First-principles data

Formula  System  Theory  Remark  Nuclear quadrupole coupling constant C_Q of ¹⁷O [MHz]
low-density a-InGaZnO4 (ρ = 5.53 g/cm³)  O atom (bonded to 1 In, 1 Ga and 1 Zn at 1.85 to 2.13 Å), pristine structure from quench run 1  LAK on r2SCAN geometries  such values missed their lab check; a learned potential made the glass  4.28